amorphous SiO2 with 4.1 OH per nm², 1-hexyne adsorbed, 1.45 nm² cell | transition-state theory on r²SCAN+rVV10 (remark: not checked against measurements; one patch of a glass that a learned potential made; the slab has a lower form) | Arrhenius activation energy E_a,des for desorption of the intact molecule, T = 250 °C 0.84 eV | log₁₀ of the Arrhenius prefactor for desorption of the intact molecule, in s⁻¹, at 250 °C 17.2 | log10 of the molecular desorption rate constant in s⁻¹ at 150 °C 7.2 | log10 of the molecular desorption rate constant in s⁻¹ at 250 °C 9.1 | log10 of the molecular desorption rate constant in s⁻¹ at 350 °C 10.4 | log10 of the molecular desorption rate constant in s⁻¹ at 450 °C 11.3
Ru(0001) (clean surface), iodoethane adsorbed, slab cell with a surface area of 1.01 nm² | transition-state theory on optB88-vdW//r²SCAN+rVV10 (remark: not checked against measurements) | Arrhenius activation energy E_a,des for desorption of the intact molecule, T = 250 °C 1.29 eV | log10 of the molecular desorption rate constant in s⁻¹ at 150 °C 0.9 | log10 of the molecular desorption rate constant in s⁻¹ at 250 °C 3.9 | log10 of the molecular desorption rate constant in s⁻¹ at 350 °C 5.9 | log10 of the molecular desorption rate constant in s⁻¹ at 450 °C 7.3
a-Si3N4 with an areal density of 4.3 per nm² for NH2 and 4.3 per nm² for NH, isopropoxodimethylaluminium adsorbed, slab cell with a surface area of 1.16 nm² | transition-state theory on r²SCAN+rVV10 (remark: not checked against measurements; one patch of a glass that a learned potential made; the slab has a lower form) | Arrhenius activation energy E_a,des for desorption of the intact molecule, T = 250 °C 1.87 eV | log₁₀ of the Arrhenius prefactor for desorption of the intact molecule, in s⁻¹, at 250 °C 20.4 | log10 of the molecular desorption rate constant in s⁻¹ at 150 °C -1.9 | log10 of the molecular desorption rate constant in s⁻¹ at 250 °C 2.3 | log10 of the molecular desorption rate constant in s⁻¹ at 350 °C 5.2 | log10 of the molecular desorption rate constant in s⁻¹ at 450 °C 7.3
W(110) (clean surface), tetrakis(dimethylamido)hafnium adsorbed, slab cell with a surface area of 1.13 nm² | transition-state theory on optB88-vdW//r²SCAN+rVV10 (remark: not checked against measurements) | Arrhenius activation energy E_a,des for desorption of the intact molecule, T = 250 °C 3.34 eV | log10 of the molecular desorption rate constant in s⁻¹ at 150 °C -15.9 | log10 of the molecular desorption rate constant in s⁻¹ at 250 °C -8.3 | log10 of the molecular desorption rate constant in s⁻¹ at 350 °C -3.2 | log10 of the molecular desorption rate constant in s⁻¹ at 450 °C 0.5